First-principles data

DFT (PBEsol) predicts that ZrVMoGa4 intermetallic (I-4m2, #119) has a heat of formation of -0.41 eV/atom.

SevenNet-0 (machine-learned potential) gives In3PAs2 (Imm2, #44) a heat of formation of -0.22 eV/atom.

PET-OMat-S (machine-learned potential) gives Zr2RhAu6 (C2/m) a heat of formation of -0.48 eV/atom.

r2SCAN meta-GGA predicts that CaTi2Ir3 intermetallic (P4/mmm, #123) has a heat of formation of -0.82 eV/atom.

HSE06 hybrid DFT gives AuSnBi (P3m1) (remark: doubtful: it includes the strain energy of another functional's geometry) a heat of formation of 0.01 eV/atom.

rVV10 predicts that ZrPt2S2Se4 (Cm, #8) has a heat of formation of -0.72 eV/atom.

DFT-LDA predicts that CsRbCd2SbAs (P1, #1) (remark: doubtful: it includes the strain energy of another functional's geometry) has a heat of formation of -0.40 eV/atom.

HSE06 hybrid DFT predicts that Sc2CS (P63/mmc, #194) (remark: doubtful: it includes the strain energy of another functional's geometry) has a heat of formation of -1.54 eV/atom.

DFT (PBEsol) gives Cs4SeSO6 (P3m1, #156) a heat of formation of -1.67 eV/atom.

MACE-MPA-0+D3(BJ) (machine-learned potential) predicts that MgCd3TeSe3 (R3m, #160) has a heat of formation of -0.66 eV/atom.

TM predicts that Ba3Sr3SnPb2Ge3 (C2, #5) (remark: doubtful: it includes the strain energy of another functional's geometry) has a heat of formation of -0.63 eV/atom.

r2SCAN+rVV10 predicts that TaAt4 (C2/m, #12) (remark: doubtful: it includes the strain energy of another functional's geometry) has a heat of formation of -0.55 eV/atom.

PET-OMat-S (machine-learned potential) gives RhPd4Pt4 intermetallic (Cm, #8) a heat of formation of -0.02 eV/atom.

WC gives indium gallium aluminum phosphide (InGaAlP3) (Cc, #9) (remark: doubtful: it includes the strain energy of another functional's geometry) a heat of formation of -0.39 eV/atom.

DFT (PBEsol) gives ZrGe (Cmcm) a heat of formation of -0.90 eV/atom.

SevenNet-l3i5 (machine-learned potential) gives CaCo4In6 (I-42m) a heat of formation of -0.10 eV/atom.